Calculated properties

reaction Ru(chd)(CO)3* + O* → Ru(cyclo[CH2CHCHCHCHCH])(CO)3* + OH* on Ru(0001), chd: 1,3-cyclohexadiene / optB88-vdW//rev-vdW-DF2 (remark: the same calculation in rev-vdW-DF2 missed its lab check) / E_TS − E_IS, with the reactants adsorbed separately as the initial state: 1.75 eV
reaction MoF* + H* → Mo* + HF* on Mo(110) / RPBE//rev-vdW-DF2 (remark: the saddle is only one stage's, and another may be higher; DFT didn't follow the whole path; the top lies below the separated reactants or products) / E_TS − E_IS, with the reactants adsorbed separately as the initial state: 1.79 eV